Simulation summary

At the r²SCAN+rVV10 level, the (101) surface of actinium platinum nitride Ac2PtN3 (Immm, No. 71) shows an E_surf of 1.6 J m-2.